PBEsol predicts that the band of the Si-O stretch of O bonded to Hf and Si (mixed with the Hf-O stretch of O bonded to Hf and Si; one mode per cell) at the reacting site after the step O-H* + HfCl4 → O-HfCl3* + HCl on α-quartz SiO2(0001) slab with geminal silanols at 9.7 per nm² (simulation cell of 1.4 nm²) (remark: not checked against measurements; the product may have lower forms; rough, from few k-points) has an IR intensity per cell summed over both in-plane directions of 510 km/mol.